| compound | space group | case | functional | remark | result |
|---|---|---|---|---|---|
| gaseous FeH(CO) | - | name: carbonylhydridoiron | ωB97M-V//ωB97X-D3(BJ) | spin-contaminated | Fe 3d contribution to the orbital occupied by the extra electron at the optimized anion geometry 58 %; Fe 4s contribution to the orbital occupied by the extra electron at the optimized anion geometry 37 %; RMS orbital radius of the additional electron in the relaxed negative ion 1.6 Å |
| P substitutional at the Te site of freestanding single-layer GaTe | - | - | HSE | such values missed their lab check | donor level (+1/0) above Ev -0.08 eV; donor level (+1/0) below Ec 2.26 eV; vacuum-aligned ε(+1/0) -5.81 eV; acceptor level (0/-1) above Ev 0.86 eV; acceptor level (0/-1) below Ec 1.31 eV; vacuum-aligned ε(0/-1) -4.87 eV |
| Si(111) with one H on every top Si atom after H→I exchange of 2.6 per nm² | - | reaction H(surface) + HI(g) → I(surface) + H2(g), 1.15 nm² surface cell | RPBE//r2SCAN+rVV10 | r2SCAN+rVV10 missed its lab check on metals | average reaction energy from zero to this coverage -0.67 eV; mean differential reaction energy over the coverage step from 0.9 per nm² to this coverage -0.66 eV |
| AgCl surface with (100) orientation | - | reaction Ag* + Cl* + HNMe2(g) → Ag vacancy + Ag(NMe2)(g) + HCl(g) at a top Ag atom (originally bonded to 4 Cl), 1.81 nm² surface cell | HSE06-D3(BJ)//r2SCAN+rVV10 | r2SCAN+rVV10 missed its lab check on which materials etch; the whole slab distorted, so it may not be the real surface | ΔE_rxn per atom removed (overall reaction) 4.68 eV |
| gaseous La(iPrCp)⁺ | - | doublet, rearranged, cation of: (isopropylcyclopentadienyl)lanthanum | ωB97X-D3(BJ) | - | La Hirshfeld charge 0.83 e; Hirshfeld atomic spin population of lanthanum 0.86 |
| amorphous phase of In-Ga-Zn-O with 1:3:6 cation stoichiometry | - | Zn atom (neighbours O at 2.01, 2.04, 2.05 and 2.33 Å; H at 1.64 Å; nearest metal Zn at 2.67 Å; 1.64 Å from the defect) at interstitial H (charge -1; as H on metal; nearest metals Zn at 1.6 Å, Zn at 1.7 Å, Zn at 2.7 Å, Zn at 3.0 Å and Zn at 3.0 Å) | HSE06 on r2SCAN geometries | such values missed their lab check; a learned potential made the glass; usually not the lowest form at this charge; the sign means little, as η is near 1 | nuclear quadrupole coupling constant C_Q of ⁶⁷Zn -20.7 MHz; electric field gradient asymmetry parameter 0.88 |
| (In, Ta) co-doped monoclinic ZrO2 (P21/c) with 6.25% In and 6.25% Ta on the cation sites | - | cell and ions relaxed to zero stress, single Zr28In2Ta2O64 SQS cell | r2SCAN+rVV10 | not checked against measurements | mean electronic dielectric constant 4.91 |
| elementary step HCOOH* → HCOO* + H* on C-covered Rh(111) with 4.0 preadsorbed C atoms per nm² | - | surface cell area 1.01 nm² | rev-vdW-DF2 | this method missed its lab check on clean surfaces' barriers; any barrier to entering the layer is left out | transition-state energy relative to the gas-phase reactant -0.12 eV |
| a-InGaZnO4 | - | Ga atom (bonded to 6 O; 3.73 Å from the defect) at an O vacancy holding one H (charge +1; as H on metal; the missing O was bonded to 1 In, 1 Ga and 1 Zn; nearest metals Ga at 1.7 Å, Zn at 2.1 Å, In at 2.3 Å, Zn at 2.8 Å and Zn at 3.0 Å) | LAK on r2SCAN geometries | such values missed their lab check; a learned potential made the glass | C_Q(⁷¹Ga) 9.4 MHz |
| SiCl3OCH(CH2N(CH3)2)(CH3) adsorbed on Ni-terminated δ-Ni2Si(100) (axes b < a < c) | - | - | rev-vdW-DF2 | - | longest Si-Cl bond length in the adsorbate 2.09 Å |
| Mo | Im-3m | substitutional Sb solute on the Mo site at a coherent (112) twin boundary | r²SCAN | not checked against measurements | segregation energy at the site closest to the fault plane (negative = bound) -0.283 eV |
| the reaction SiHCl3* → SiHCl2* + Cl* on Si/Ti-terminated C54-TiSi2(131) (axes a < b < c) | - | - | RPBE//rev-vdW-DF2 | - | forward barrier Ea,fwd, referenced to the adsorbed reactant 0.23 eV; transition-state energy relative to the gas-phase reactant 0.22 eV |
| amorphous HfO2 with 6.7 OH per nm² | - | reaction [C4H9S]* + HfCp2Cl2 → Cl* + [C4H9S]Hf(C5H5)2Cl (HfCp2Cl2 = dichlorobis(cyclopentadienyl)hafnium) at a full inhibitor layer of butanethiol (bound by BuSH + OH* → C4H9S* + H2O; 3.3 per nm²), 1.19 nm² cell, gas at 10 Pa | transition-state theory on ωB97M-V//r2SCAN+rVV10 | not checked against measurements; one patch of a glass that a learned potential made; the separated products may be too high; with estimated vibrations | Arrhenius desorption energy E_des of the gaseous product, T = 250 °C 1.19 eV; log10 of the first-order rate constant for desorption of the gaseous product in s⁻¹ at 250 °C 9.1 |
| amorphous phase of In-Ga-Zn-O with 2:1:1 cation stoichiometry | - | O atom (bonded to 1 In and 2 Ga; 3.42 Å from the defect) at interstitial H (charge -1; as H on metal; nearest metals Zn at 1.6 Å, Zn at 1.7 Å, In at 2.6 Å, Ga at 2.9 Å and Zn at 3.2 Å) | r²SCAN | such values missed their lab check; a learned potential made the glass; usually not the lowest form at this charge; includes a lasting rearrangement of the glass | electric quadrupole coupling constant C_Q of the O-17 nucleus 5.05 MHz; electric field gradient asymmetry parameter 0.53 |
| gaseous TiCl(OMe)2⁻ | - | triplet, anion of: chlorodimethoxotitanium | B2GP-PLYP-D3(BJ)//ωB97X-D3(BJ) | the singlet is spin-contaminated, so the true gap may differ much; a ground state's spin is unsure | singlet–triplet electronic energy gap (ES − ET) 0.16 eV |
| AlN(0001) surface with 75% of the surface Al sites terminated by NH2 and 25% by NH3 | - | band of the symmetric N-H stretch of weakly hydrogen-bonded NH2 bonded to Al (6 modes per cell), cell area 1.0 nm² | GGA-PBEsol | the slab has an unscreened polarization field | intensity-weighted harmonic frequency ΣI_iω_i/ΣI_i 3357 cm-1 |
| a 5-layer stack of BN in Ab Bc Ca Ab Ca stacking | - | sites lettered from the bottom, anions in capitals | DFT-LDA | not checked against measurements | electrostatic potential offset of layer 2 relative to layer 1 (averaged over each layer's atoms, layers labelled from the bottom) 163.4 mV; electrostatic potential offset of layer 3 relative to layer 2 (averaged over each layer's atoms, layers labelled from the bottom) 147.8 mV; electrostatic potential offset of layer 4 relative to layer 3 (averaged over each layer's atoms, layers labelled from the bottom) 141.7 mV; electrostatic potential offset of layer 5 relative to layer 4 (averaged over each layer's atoms, layers labelled from the bottom) -157.4 mV |
| theta-TaN | P-6m2 | r2SCAN structure | HSE | its Fermi surface is small, so slight doping could change this greatly | average carrier speed at the Fermi level 5.10 ×10⁵ m/s |
| MnP-type NiSi | - | structure optimized with r2SCAN, axes chosen so that c > a > b | r²SCAN | - | areal ballistic conductance for transport normal to the (001) plane 0.510 ×10¹⁵ S/m²; areal ballistic conductance for transport normal to the (100) plane 0.641 ×10¹⁵ S/m²; areal ballistic conductance for transport normal to the (010) plane 0.564 ×10¹⁵ S/m²; areal ballistic conductance for transport normal to the (110) plane 0.605 ×10¹⁵ S/m²; areal ballistic conductance for transport normal to the (101) plane 0.624 ×10¹⁵ S/m²; areal ballistic conductance for transport normal to the (011) plane 0.563 ×10¹⁵ S/m² |
| one H2 molecule on free-standing pristine monolayer InSe | - | at the transition state for permeation | r2SCAN+rVV10 | - | calculated band gap at Γ for a periodic sheet of 64 atoms 2.04 eV |
| gas-phase reaction AlMe2(OEt) → AlMe(OEt) + Me | - | - | ωB97M(2)//PBE0-D3(BJ) | not checked against measurements | enthalpy of bond dissociation at 298 K 350.3 kJ mol⁻¹ |
| (2×1)-reconstructed Ge(100) surface with each dimer atom capped by a single H | - | etch step (*Ge)2(*GeH)GeH + H2O(g) + H2O(g) → (*Ge)2(*GeH)Ge(OH) + H2(g) + H2O(g) (H2O replacing H, with a second H2O as the proton's relay), 1.28 nm² surface cell | r2SCAN+rVV10 | - | difference in outward supercell dipole between the transition state and the starting surface (TS minus surface) 0.13 e Å; partial atomic charge (Hirshfeld) of the reacting Ge in the transition structure 0.17 e; change in outward dipole moment per cell after the reaction step and removal of any gaseous product, relative to the surface before the step -0.02 e Å |
| amorphous In-Ga-Zn oxide (In:Ga:Zn = 5:1:3) | - | O atom (neighbours Ga at 1.82 Å (which has 4 O), In at 2.18 Å (6 O), In at 2.21 Å (6 O); 2.76 Å from the defect) at an O vacancy (charge 0; the missing O was bonded to 2 In and 1 Zn; nearest metals In at 1.4 Å, In at 2.1 Å, Zn at 2.2 Å, In at 3.2 Å and Zn at 3.3 Å) | r2SCAN ΔSCF | not checked against measurements; a learned potential made the glass | O 1s chemical shift in binding energy, referenced to the average of all O sites in the defect-free film 0.20 eV |
| gas-phase dissociation SiMe2(NC4H8) → SiMe2 + NC4H8 | - | ligand: pyrrolidino | B2GP-PLYP-D3(BJ)//ωB97X-D3(BJ) | not checked against measurements | bond dissociation energy (BDE) at 0 K 2.96 eV |
| Hf(NH3)Br4 adsorbed on HfN(100) exposing both Hf and N atoms | - | - | optB88-vdW//rev-vdW-DF2 | the same calculation in rev-vdW-DF2 missed its lab check; the program warned about an electronic state | formation energy (reference phases: Hf(s), HBr(g), NH3(g), H2(g)) -11.60 eV |
| RuAl | Pm-3m | freestanding (100) thin film (t = 0.75 nm), 5 atomic layers thick, Al-terminated top and bottom, top side covered with 5.6 ordered N adatoms per nm² | r²SCAN | the adsorbed layer is unstable against desorbing as molecules | relaxed interlayer spacing d_1,2 (layers numbered from the top) 1.535 Å; relaxed interlayer spacing d_2,3 (layers numbered from the top) 1.493 Å; relaxed interlayer spacing d_3,4 (layers numbered from the top) 1.560 Å |
| Ir(111), with a quarter layer of O in fcc hollows (2×2) | - | surface Ir atom (bonded to H and 9 Ir; 1.2 Å below the adsorbate-free surface's top heavy atom; one of 3 alike) beside intact adsorbed GaEt3, coverage 0.98 per nm² | PBEsol ΔSCF on r2SCAN+rVV10 geometries | its lab check passed, but had no case like this; at best metastable, as a reacted form is lower | Ir 4f7/2 BE (vs. EF, one-point calibration to experiment) 60.24 eV; Ir 4f7/2 core-level shift with respect to the substrate line -0.57 eV |
| SiGe | F-43m | Si PKA, 4 Ge nearest neighbours, 144-atom supercell at 0 K, initial velocity ~3° from [110] and 38° from the vector to one of those neighbours, aimed to pass 0.2 Å from the Si atom 3.9 Å ahead | r2SCAN molecular dynamics | not checked against measurements; from the kinematics of one head-on collision with a free atom | E_min of Xe ions to transfer Ed (any surviving defect) 33.9 eV; threshold electron energy for any lasting knock-on damage 209 keV |
| ligand-exchange pathway from Ti(CH3)Cl3 + Si2H6 to TiH(CH3)Cl2 + SiH3SiH2Cl in the gas phase | - | - | PBE0-D3(BJ)//ωB97X-D3(BJ) | not checked against measurements; the saddle lies below the separated products | ΔH‡(298 K) relative to separated reactants on the singlet surface 101.9 kJ mol⁻¹ |
| monoclinic HfO2(001) on amorphous SiO2 | - | O atom (bonded to 2 Si at 1.69 to 1.70 Å and 1 Hf at 2.32 Å; 6.4 Å from the defect's centre; 0.6 Å into the amorphous SiO2 from the interface) at interstitial H (charge +1; 0.4 Å into the amorphous SiO2 from the interface) in a stack | HSE | one small model of the interface | ground-state intrinsic atomic orbital (IAO) charge on the oxygen atom -0.88 e |
| CuAl2 | I4/mcm | free-standing 1.13 nm thick (110) film, 11 atomic layers, both faces Al-terminated and cut 0.77 Å above the next Cu layer, 300 K, current along [001] | PBEsol on rescaled r2SCAN geometries | not checked against measurements | G_ball/W (ΔEF = -0.2 eV) 15.2 G₀/nm; G_ball/W (ΔEF = -0.1 eV) 14.5 G₀/nm; G_ball/W (ΔEF = +0.1 eV) 14.4 G₀/nm; G_ball/W (ΔEF = +0.2 eV) 15.7 G₀/nm |
| amorphous phase of In-Ga-Zn-O with 2:3:1 cation stoichiometry | - | O atom (bonded to 3 In and 1 Ga; 1.94 Å from the defect) at interstitial H (charge -1; as a hydroxyl; nearest metals Ga at 2.3 Å, Ga at 2.4 Å, Ga at 2.5 Å, In at 2.5 Å and In at 2.8 Å) | LAK on r2SCAN geometries | such values missed their lab check; a learned potential made the glass; it may ionize in a larger cell; metals trap two of the electrons, and in HSE06 such forms are almost never as stable as charge +1 | electric quadrupole coupling constant C_Q of the O-17 nucleus -2.80 MHz |